Calculated properties

compound  symmetry  system  theory  remark  result
single Fe atom on free-standing monolayer 1H-TaS$_{2}$ with one S of the top layer substituted by O  -  -  RPBE on rev-vdW-DF2 geometries  not checked against measurements; the path crosses beside the opening; assumes that the spin changes freely  barrier to pass through the sheet from where it lands (from above) 2.40 eV; barrier to pass through the sheet from where it lands (from below) 2.62 eV; barrier to pass through the sheet from its deepest site 2.55 eV
gas-phase reaction RuCp(allyl)(CO) + NH3 → RuCp(NH2)(CO) + propene  -  -  transition-state theory on CCSD(T)//PBE0-D3(BJ)  not checked against measurements; the barrier from the reactants' complex may be much higher  log10 of the rate per molecule in s⁻¹ under 100 Pa of the co-reactant (200 °C) -10.0; log10 of the rate per molecule in s⁻¹ under 100 Pa of the co-reactant (300 °C) -7.8; log10 of the rate per molecule in s⁻¹ under 100 Pa of the co-reactant (400 °C) -6.3
atomic P adsorbed on Si-terminated CoSi2(111)  -  -  optB88-vdW//rev-vdW-DF2  the same calculation in rev-vdW-DF2 missed its lab check  formation energy (against PH3(g) and H2(g)) -0.59 eV
reaction SiCl* + H* → HCl* + Si* on Si-terminated TiSi(210) (axes b < c < a)  -  -  RPBE//rev-vdW-DF2  only an estimate, as no saddle converged  activation barrier from the separately adsorbed reactants 1.48 eV
clean (110) surface of molybdenum  -  reaction Mo(PhEt)2 → Mo(PhEt)* + PhEt* (Mo(PhEt)2 = bis(ethylbenzene)molybdenum) at a full inhibitor layer of pyridine (bound by pyridine → C5H4N* + ½ H2; 4.6 per nm²), 1.54 nm² cell  r2SCAN+rVV10  not checked against measurements; a structure isn't fully relaxed; a surface atom is drawn up, over an unknown barrier; from a constrained structure, not a true saddle  transition-state energy (relative to the separated reactants) 6.41 eV; activation barrier (from the adsorbed state) 7.21 eV; shift of the transition-state energy by the inhibitor (inhibited less uninhibited surface, each at its best site) 9.67 eV
layered hexagonal (held flat) GaN with Y on 50% of the cation sites  -  stress-free, one quasi-random Ga24Y24N48 cell  r2SCAN+rVV10  not checked against measurements  energy relative to the wurtzite phase 143.2 meV per formula unit
theta-alumina  No. 12  $\mathrm{H_{i}}$-$\mathrm{Mg_{Al}}$, in its lowest form at each charge  r²SCAN  the pair may not be bound; not checked against measurements  relaxation volume (charge -2, Fermi level at the valence band top) 11.4 Å³; relaxation volume (charge -2, Fermi level at the conduction band bottom) -2.9 Å³; slope of the formation energy with tensile biaxial strain in the (001) plane (charge -2, Fermi level at the valence band top) -203 meV/%; slope of the formation energy with tensile strain under uniaxial stress along [100] (charge -2, Fermi level at the valence band top) -77 meV/%
the aqueous equilibrium [Cu(C2HO4)(H2O)2] ⇌ [Cu(C2O4)(H2O)]⁻ + H2O + H⁺  -  ligand, in any protonation state: oxalate  ωB97M-V/SMD//B3LYP-D4 with no outer waters and a literature proton hydration energy  this method missed its lab check; the method's mean absolute error on like measurements is 4.1 log units  pKa at 25 °C 0.8; standard Gibbs energy of reaction at 25 °C 4.8 kJ/mol
a-Si$_{3}$N$_{4}$ slab carrying 4.3 F and 4.3 NH per nm² of surface  -  etch step (*N)2SiF2 + HF(g) + HF(g) → (*N)SiF3 + *NH + HF(g) (HF breaking the Si-N back bond, with a second HF as the proton's relay; once the site has reacted with 1 HF), at the Si that starts bonded to F at 1.58, F at 1.58, N at 1.72 and N at 1.74 Å, whose 1.72 Å bond breaks, 1.16 nm² cell  HSE06-D3(BJ)//r2SCAN+rVV10  r2SCAN+rVV10 missed its lab check on barriers; its edge-sharing tetrahedra may be unusually reactive; one patch of a glass that a learned potential made; one site of one small amorphous model; the saddle covers only part of the step; the surface is metastable, as it has a lower form  activation barrier (from the adsorbed state) 0.88 eV; transition-state energy (relative to the separated reactants) -0.02 eV; reverse barrier (from the adsorbed products) 1.62 eV
wurtzite gallium nitride  No. 186  $\mathrm{Ge_{N}}$, net spin 2 μB at charge +3 and 3 μB at charge +2  r²SCAN  one charge is never the lowest (negative U); the same atoms are lower as another defect; the spin is unsure; one charge would lose its carrier to a band; this method missed its lab check  transition level above valence band (+3/+2) -0.49 eV; transition level below conduction band (+3/+2) 2.86 eV
non-crystalline SiCN hydrogenated to 21 at.% H (cell formula Si$_{46}$N$_{32}$C$_{26}$H$_{28}$)  -  reaction Si-C + HF → Si-F + H-C of one molecule with one Si-C bond, at one 1.96 Å bond picked for a low transition state, with the attacked Si bonded to 1 N and 3 C, and the leaving C to 4 Si at angles of 85°, 110° and 132° to the bond  r2SCAN on r2SCAN+rVV10 geometries  not checked against measurements; the glass is a bond-switching model; this glass's gap and easiest reactions may be those of defects  energy of the molecule beside the bond before it reacts (relative to the free gas and the empty glass) -0.60 eV
gaseous PO(OH)  -  name: hydroxooxophosphorus  ωB97M-V//ωB97X-D3(BJ)  -  change in the cation's energy on relaxing from the neutral's geometry -0.21 eV
perovskite cell of 8 SrTiO$_{3}$ units with co-substitution of 1 Ti by In and 1 O by F  -  lowest arrangement found, stress-free, space group P1, pseudocubic axes a ≤ b ≤ c  DFT-LDA  the same calculation in PBEsol on the r2SCAN+rVV10 structure missed its lab check  optical permittivity along a 5.70; optical permittivity along b 5.74; optical permittivity along c 5.49
low-density a-InGaZnO$_{4}$ (ρ = 5.24 g/cm³)  -  O atom (of a hydroxyl; neighbours Zn at 2.03 Å (which has 4 O), Zn at 2.11 Å (4 O), Zn at 2.12 Å (4 O); H at 0.971 Å; 0.97 Å from the defect) at interstitial H (charge +1; as a hydroxyl; nearest metals Zn at 2.5 Å, Zn at 2.6 Å, Zn at 2.6 Å, In at 2.7 Å and In at 3.2 Å)  r²SCAN  such values missed their lab check; a learned potential made the glass; includes a lasting rearrangement of the glass  quadrupole coupling C_Q of ¹⁷O -5.97 MHz; field-gradient asymmetry η 0.61
amorphous In-Ga-Zn-O (In:Ga:Zn = 1:2:1)  -  O atom (neighbours Zn at 1.97 Å (which has 4 O), In at 2.15 Å (4 O), In at 2.23 Å (6 O), Ga at 2.28 Å (5 O); 2.28 Å from the defect) at an O vacancy (charge +1; the missing O was bonded to 1 In and 2 Zn; nearest metals Zn at 1.8 Å, In at 1.8 Å, Zn at 1.9 Å, Ga at 3.5 Å and Ga at 3.7 Å)  HSE06 on r2SCAN geometries  not checked against measurements; a learned potential made the glass; this form is never the stable one in HSE06  isotropic ¹⁷O hyperfine coupling -91.0 MHz; principal ¹⁷O hyperfine value (smallest in size) -75.0 MHz; principal ¹⁷O hyperfine value (middle in size) -75.0 MHz; principal ¹⁷O hyperfine value (largest in size) -124 MHz
gaseous SiMe3(iPr)  -  name: isopropyltrimethylsilane  binary-encounter-Bethe (BEB) theory on Hartree-Fock orbitals with an ωB97M-V threshold  not checked against measurements  total electron-impact ionization cross section at 10 eV 0.0699 Å²; total electron-impact ionization cross section at 12 eV 0.477 Å²; total electron-impact ionization cross section at 15 eV 1.98 Å²; total electron-impact ionization cross section at 20 eV 6.70 Å²; total electron-impact ionization cross section at 30 eV 13.5 Å²; total electron-impact ionization cross section at 50 eV 19.0 Å²
elementary step CCN* + * → C2* + N* on NiSi$_{2}$(111) with Si termination  -  -  RPBE//rev-vdW-DF2  the surface itself rearranges; a much lower path may exist  activation barrier from the adsorbed reactant 2.23 eV
bare monoclinic ZrO2(-111)  -  reaction Zr* + HCOOH(g) → Zr(HCOO)* + H* (on O) at a top Zr atom (originally bonded to 6 O), 1.33 nm² cell  r2SCAN+rVV10  not checked against measurements  reaction energy of the ligand's uptake -2.76 eV
β-Ga2O3  C2/m  Pt on Ga's site, on the Ga site with 6 O neighbours at a mean 2.00 Å, net spin 1 μB at charge 0 and 0 μB at charge -1  HSE  a lower electronic state was found; the carrier changes its orbital on the way; the host also self-traps holes; such barriers missed their lab check, and real ones can be far lower  classical capture barrier from the configuration-coordinate curves (hole capture at charge -1) 1.74 eV; Marcus capture barrier (hole capture at charge -1) 1.19 eV
YPt2In  P63/mmc  r2SCAN structure  LAK + Boltzmann transport with a constant mean free path  the same calculation in r2SCAN missed its lab check; the mean Hall coefficient's sign depends on the scattering that is assumed  ordinary weak-field Hall coefficient at 295 K (negative if electron-like) (field along a) -2.06 ×10⁻¹⁰ m³/C; ordinary weak-field Hall coefficient at 295 K (negative if electron-like) (field along c) -0.603 ×10⁻¹⁰ m³/C; ordinary weak-field Hall coefficient at 295 K (negative if electron-like) (averaged over directions) -1.57 ×10⁻¹⁰ m³/C
aqueous [Ta(C$_{2}$H$_{2}$O$_{3}$)(OH)$_{3}$(H$_{2}$O)] complex  -  distorted octahedral, singlet, ligand bound by 1 alcohol O and 1 carboxyl O; ligand, in any protonation state: glycolate  ωB97M-V/SMD//B3LYP-D4 with no outer waters  -  Wiberg bond order from Ta to the ligand's alcohol O 0.85; Wiberg bond order from Ta to the ligand's carboxyl O 0.48; lowest Wiberg bond order from Ta to hydroxide 0.92; highest Wiberg bond order from Ta to hydroxide 0.97; Wiberg bond order from Ta to water 0.28
Ti$_{2}$N (dititanium nitride)  No. 136  $\mathrm{Ni_{Ti}}$  optB86b-vdW on r2SCAN geometries  not checked against measurements  solution energy (against bulk Ni and bulk Ti) 2.51 eV
Ce-substituted ZrO$_{2}$ (monoclinic, P21/c) with a Ce cation fraction of 6.25%  -  clamped to the polar phase's (001) plane at -1% biaxial strain, in its own lowest orientation, one quasi-random Zr30Ce2O64 cell  r2SCAN+rVV10  -  mean Born effective charge of Ce 5.57 e; mean Born effective charge of Zr 5.34 e; mean Born effective charge of O -2.68 e
clean (10-10)-oriented AlN surface  -  surface N atom (bonded to 4 Al; 0.1 Å below the adsorbate-free surface's top heavy atom) beside reacted CF2 (split into CF (on Al and N) and F (on Al)), coverage 1.08 per nm²  r2SCAN ΔSCF on r2SCAN+rVV10 geometries  its lab check passed, but had no case like this; other products may be lower  core-level N 1s binding energy (from the vacuum level of the adsorbate-free surface, calibrated to one measured line) 401.05 eV; core-level N 1s binding-energy shift (relative to the substrate's own line) -0.05 eV; initial-state part of the N 1s shift (relative to the substrate's own line) -0.20 eV; final-state (screening) part of the N 1s shift (relative to the substrate's own line) 0.15 eV
reaction Si(OH)$_{3}$-OSi(OH)$_{3}$ + HO$_{2}$⁻ (aq, Si-O cleavage, anion O-O bond kept, SiO$_{2}$ cluster model)  -  3 further explicit waters, etchant at 1 mol/L, associative path  LC-ωPBE-D3(BJ)/SMD//B3LYP-D4  this method missed its lab check  Gibbs energy barrier at 25 °C (largest rise from the reactants or any minimum reached first) 63.1 kJ/mol; log10 of the Eyring rate per bond in s⁻¹ (25 °C, 1 mol/L of etchant) 1.7
adlayer of atomic Ru on Ru(0001)  -  1.02 nm² cell  rev-vdW-DF2  -  work function (1.0 per nm²) 4.90 eV; mean Bader charge per adsorbate (1.0 per nm²) -0.05 e; work function (15.7 per nm²) 5.22 eV; mean Bader charge per adsorbate (15.7 per nm²) -0.05 e
the reaction AlH(iPr-amd)* → Al(iPr-amd)* + H* on Al/Ni-terminated NiAl(110)  -  iPr-amd: N,N'-diisopropylacetamidinate  r2SCAN+rVV10//rev-vdW-DF2  the same calculation in rev-vdW-DF2 missed its lab check  activation barrier from the adsorbed reactant 0.10 eV
an extra Rh atom in hydrogenated amorphous silicon carbide (SiC:H) with 42% H  -  charge 0, mean over cells' lowest sites  r2SCAN+rVV10 on r2SCAN geometries  not checked against measurements; the glass is a bond-switching model; charge or spin leaves the guest in some cells  solution energy (against bulk Rh) 0.65 eV; solution energy (against a free Rh atom) -5.14 eV
free-standing wz-ZnO(0001) (bulk space group P6_3mc, thickness of 2 cation layers)  -  bare, faces named by its polarization as cut  r2SCAN+rVV10  this method missed its lab check; the film left that phase as it relaxed, and what it became depends on the search  change from the bulk in the spacing between cation layers 1 and 2 (counted from the polarization's positive face) -10.9 %
free pair of neutral magnesium and rhodium atoms  -  lowest electronic state found, relative to the separate atoms  scalar-relativistic ωB97M-V  not checked against measurements  interaction energy (0.2 Å apart) 9900.3 eV; interaction energy (0.25 Å apart) 6073.1 eV; interaction energy (0.3 Å apart) 3970.4 eV; interaction energy (0.35 Å apart) 2747.5 eV; interaction energy (0.4 Å apart) 1977.3 eV; interaction energy (0.45 Å apart) 1430.8 eV
Br in place of one Al atom 4.9 Å below the Al/Sc-terminated Al3Sc(111) surface  -  -  RPBE on rescaled rev-vdW-DF2 geometries  the same calculation in rev-vdW-DF2 missed its lab check on pure metals  substitution energy (Br taken from gaseous HBr minus ½ H2, Al returned to solid Al) 2.20 eV
gas-phase dissociative ionization e⁻ + CoH(chd) → CoH⁺ + chd + 2 e⁻  -  chd: 1,3-cyclohexadiene  r2SCAN-D4//ωB97X-D3(BJ)  not checked against measurements  thermochemical threshold energy at 0 K 10.26 eV